Calculated properties

According to r²SCAN+rVV10, TlF₅ in Cm, No. 8 has a closest F–F contact distance of 1.41 angstrom and a closest Tl–F contact distance of 2.18 angstrom.
According to r2SCAN, EuRh2Ga8 in Pbam has a closest Rh–Ga contact distance of 2.37 angstrom, a closest Ga–Ga contact distance of 2.59 angstrom and a closest Eu–Ga contact distance of 3.10 angstrom.
According to r2SCAN, Mn₅Rh in Cmmm, No. 65 has a closest Mn–Mn contact distance of 2.67 angstrom and a closest Mn–Rh contact distance of 2.68 angstrom.
At the r2SCAN level, YbNi₂As₂ in I4/mmm, No. 139 shows a closest Ni–As contact distance of 2.33 angstrom and a closest Yb–As contact distance of 3.11 angstrom.
At the r2SCAN level, La₂AgAu₃Zn₄ in P4̄m2, No. 115 shows a closest Au–Zn contact distance of 2.57 angstrom, a closest Ag–Zn contact distance of 2.61 angstrom and a closest La–Au contact distance of 3.29 angstrom.
At the r2SCAN level, La2Pd3ZnSb4 in P-4m2 shows a closest Pd–Sb contact distance of 2.60 angstrom, a closest Zn–Sb contact distance of 2.72 angstrom and a closest La–Sb contact distance of 3.45 angstrom.
At the r2SCAN level, FeNi₅Pt₂ in I4/mmm, No. 139 shows a closest Fe–Ni contact distance of 2.47 angstrom, a closest Ni–Ni contact distance of 2.47 angstrom and a closest Ni–Pt contact distance of 2.60 angstrom.
At the r²SCAN+rVV10 level, BaSr₂CaSb₂O in I4mm, No. 107 shows a closest Ca–O contact distance of 2.32 angstrom, a closest Sr–O contact distance of 2.51 angstrom, a closest Ba–Sb contact distance of 3.29 angstrom and a closest Sr–Sb contact distance of 3.37 angstrom.
At the r2SCAN level, Sc₄Ru₃Ag in R3̄m, No. 166 shows a closest Sc–Ru contact distance of 2.69 angstrom and a closest Sc–Ag contact distance of 2.84 angstrom.
At the r2SCAN level, ordered In₀.₂Ga₀.₄Al₀.₄ in P4/mbm, No. 127 shows a closest Ga–Al contact distance of 2.76 angstrom and a closest In–In contact distance of 2.91 angstrom.
At the r2SCAN level, SrPd₉Ga₂ in I4₁/amd, No. 141 shows a closest Pd–Ga contact distance of 2.59 angstrom and a closest Sr–Pd contact distance of 3.30 angstrom.
According to r²SCAN+rVV10, AcBiOSe2 in P4/nmm has a closest Ac–O contact distance of 2.47 angstrom and a closest Bi–Se contact distance of 2.62 angstrom.
At the r²SCAN+rVV10 level, Ga₃AsTe₃ in Pmn2₁, No. 31 shows a closest Ga–As contact distance of 2.45 angstrom and a closest Ga–Te contact distance of 2.56 angstrom.
At the r²SCAN+rVV10 level, Ag₂ThBr₈ in C2/m, No. 12 shows a closest Br–Br contact distance of 2.35 angstrom, a closest Ag–Br contact distance of 2.62 angstrom and a closest Th–Br contact distance of 2.84 angstrom.
According to r2SCAN, TmBi2O4Cl in P4/mmm has a closest Bi–O contact distance of 2.22 angstrom, a closest Tm–O contact distance of 2.34 angstrom and a closest Bi–Cl contact distance of 3.37 angstrom.
At the r²SCAN+U level, Na₂HgNiF₇ in Imma, No. 74 shows a closest Ni–F contact distance of 1.81 angstrom, a closest Hg–F contact distance of 2.05 angstrom and a closest Na–F contact distance of 2.23 angstrom.